{"compound": "Σ17(410) copper grain boundary with sulfur replacing the host atom at the compact site", "method": "r²SCAN", "segregation energy per defect [eV]": -0.97, "boundary energy [J/m²]": 0.39, "excess volume [Å]": 0.839, "specific resistance [fΩ m²]": 0.634}
{"compound": "S-substituted (10-15) grain boundary of Ru (large-volume site)", "method": "LDA (VASP, on a learned potential's structure, mesh ang: 32)", "segregation energy per defect [eV]": -1.27, "boundary energy [J/m²]": 1.46}
{"compound": "3× supercell of a Σ27(115) Cu GB with O_Cu at the large-volume site", "method": "PET-MAD (a learned potential, grain ang: 18, relaxed ang: 12)", "segregation energy per defect [eV]": 0.0300, "excess volume [Å]": 0.528}
{"compound": "Σ13(510) Mo grain boundary with C at interstitial site 1", "method": "r²SCAN", "segregation energy per defect [eV]": -2.39, "boundary energy [J/m²]": 0.44, "excess volume [Å]": 0.334, "specific resistance [fΩ m²]": 0.856}
{"compound": "(10-13) grain boundary in Ru (structure 2) with a vacancy at the tight site", "method": "r²SCAN", "segregation energy per defect [eV]": -1.39, "boundary energy [J/m²]": 2.117, "excess volume [Å]": 0.446}
{"compound": "Ru (10-12) grain boundary with C at interstitial site 3 and substitutional S at the tight site", "method": "PET-MAD (a learned potential)", "segregation energy per defect [eV]": -0.32, "excess volume [Å]": 0.947}
{"compound": "Σ3 twist (110) copper grain boundary with O and S substituting for Cu at the expanded and compressed sites, respectively", "method": "PET-MAD (a learned potential)", "segregation energy per defect [eV]": -0.48, "excess volume [Å]": 1.34}
{"compound": "Σ = 13 (510) boundary in molybdenum with an atom missing from the crowded site", "method": "r²SCAN (VASP, on a learned potential's structure, cutoff ev: 450, grain ang: 15, mesh ang: 32, relaxed ang: 10, semicore: True)", "segregation energy per defect [eV]": -3.08, "boundary energy [J/m²]": 1.95}
{"compound": "a (21-30) grain boundary in Ru, second form, with C in hole 1", "method": "r²SCAN (our DFT code, on a learned potential's structure, grain ang: 15, mesh ang: 32, relaxed ang: 11)", "segregation energy per defect [eV]": -1.31}
{"compound": "Σ13(510) W grain boundary with Si at interstitial site 3", "method": "r²SCAN (VASP, on a learned potential's structure, cutoff ev: 450, mesh ang: 32, semicore: True)", "segregation energy per defect [eV]": 0.0600, "boundary energy [J/m²]": 2.51}
{"compound": "Σ13(134) Mo grain boundary with O at interstitial site 1", "method": "r²SCAN", "segregation energy per defect [eV]": -2.40, "boundary energy [J/m²]": 0.44, "excess volume [Å]": 0.429, "specific resistance [fΩ m²]": 1.057}
{"compound": "Rh Σ11(113) GB + N_i (site 1, 2× supercell)", "method": "r²SCAN (our DFT code, on a learned potential's structure, mesh ang: 32)", "segregation energy per defect [eV]": -0.36}
{"compound": "a Σ11(113) grain boundary in Rh with H in hole 1 and H in hole 2", "method": "PET-MAD (a learned potential, grain ang: 20, relaxed ang: 12)", "segregation energy per defect [eV]": -0.13, "boundary energy [J/m²]": 0.0800, "excess volume [Å]": 0.422}
{"compound": "Σ3(111) tungsten grain boundary with hydrogen segregated to interstitial site 1", "method": "r²SCAN (VASP, on a learned potential's structure, cutoff ev: 450, mesh ang: 32, semicore: True)", "segregation energy per defect [eV]": -1.13, "boundary energy [J/m²]": 1.60}
{"compound": "Σ3(112) W grain boundary co-doped with H at interstitial position 1 and Si on the large-volume W site (3-fold cell)", "method": "r²SCAN", "segregation energy per defect [eV]": -0.31, "boundary energy [J/m²]": 0.57, "excess volume [Å]": 0.493, "specific resistance [fΩ m²]": 1.275}
{"compound": "(110) twist boundary (Σ = 3) of molybdenum with S occupying the spacious Mo site", "method": "LDA (VASP, on a learned potential's structure, mesh ang: 32)", "segregation energy per defect [eV]": -0.68, "boundary energy [J/m²]": 0.11}
{"compound": "2-fold supercell of the Σ5(210) copper grain boundary with one atom removed from the most open site", "method": "r²SCAN", "segregation energy per defect [eV]": 0.136, "boundary energy [J/m²]": 1.743, "excess volume [Å]": 0.700, "specific resistance [fΩ m²]": 0.296}
{"compound": "Rh Σ5(310) grain boundary with B at interstitial site 1", "method": "HSE06 (our DFT code, on a learned potential's structure, coarse mesh)", "segregation energy per defect [eV]": -1.19}
{"compound": "Σ5(310) Mo GB co-doped with C (interstitial position 1 and compact substitutional position) and O (interstitial position 2)", "method": "r²SCAN", "segregation energy per defect [eV]": -1.92, "excess volume [Å]": 1.52, "specific resistance [fΩ m²]": 2.179}
{"compound": "2-fold supercell of the tungsten Σ3(112) grain boundary containing interstitial carbon at position 1", "method": "r²SCAN (our DFT code, on a learned potential's structure, coarse mesh)", "segregation energy per defect [eV]": -1.80}
{"compound": "(10-15) grain boundary in ruthenium with oxygen occupying interstitial position 1", "method": "r²SCAN (VASP, on a learned potential's structure, cutoff ev: 450, mesh ang: 32, semicore: True)", "segregation energy per defect [eV]": -2.29}
{"compound": "Σ7 (123) boundary in iridium with chlorine replacing the host atom at its smallest-volume site", "method": "r²SCAN (our DFT code, on a learned potential's structure, mesh ang: 32)", "segregation energy per defect [eV]": -1.85, "boundary energy [J/m²]": 0.47}
{"compound": "a Σ5 twist (100) grain boundary in Co with F in hole 3 and N for its roomy atom and B for its tight atom", "method": "r²SCAN (our DFT code, mesh ang: 48)", "segregation energy per defect [eV]": -1.32}
{"compound": "C-doped Rh Σ11(332) GB (interstitial site 1)", "method": "r²SCAN (our DFT code, on a learned potential's structure, coarse mesh)", "segregation energy per defect [eV]": -0.17}
{"compound": "Σ3(111) grain boundary in Cu, second form, with C for its roomy atom and its tight atom taken out, in a 5-fold cell", "method": "r²SCAN", "segregation energy per defect [eV]": 0.25, "boundary energy [J/m²]": 1.06, "excess volume [Å]": 0.563, "specific resistance [fΩ m²]": 0.436}
{"compound": "a Σ7(123) grain boundary in Rh with S in hole 1", "method": "r²SCAN", "segregation energy per defect [eV]": -1.73, "excess volume [Å]": 0.615}
{"compound": "Σ13(510) W grain boundary with P at interstitial site 3", "method": "r²SCAN (VASP, on a learned potential's structure, cutoff ev: 450, mesh ang: 32, semicore: True)", "segregation energy per defect [eV]": -1.92, "boundary energy [J/m²]": 1.27}
{"compound": "2-fold supercell of the cobalt Σ3(111) grain boundary containing interstitial nitrogen at position 1", "method": "r²SCAN", "segregation energy per defect [eV]": -0.22, "boundary energy [J/m²]": -0.17, "excess volume [Å]": 0.338}
{"compound": "Σ27(115) grain boundary in Ir with B at interstitial site 1, substitutional S at the loose site and substitutional Si at the tight site", "method": "r²SCAN", "segregation energy per defect [eV]": -1.67, "boundary energy [J/m²]": -0.42, "excess volume [Å]": 1.24, "specific resistance [fΩ m²]": 1.009}
{"compound": "H-doped Co Σ11(113) GB (interstitial site 1)", "method": "r²SCAN (VASP, grain ang: 14, mesh ang: 45, relaxed ang: 9)", "segregation energy per defect [eV]": -0.1}
{"compound": "a Σ3(111) grain boundary in Co with C in hole 1, in a 4-fold cell", "method": "r²SCAN (our DFT code, mesh ang: 32)", "segregation energy per defect [eV]": -0.29, "boundary energy [J/m²]": -0.0600}
{"compound": "ruthenium (10-14) grain boundary co-doped with oxygen (interstitial site 1), carbon (loose substitutional site) and sulfur (tight substitutional site)", "method": "r²SCAN", "segregation energy per defect [eV]": -1.37, "boundary energy [J/m²]": -0.539, "excess volume [Å]": 1.31, "specific resistance [fΩ m²]": 1.025}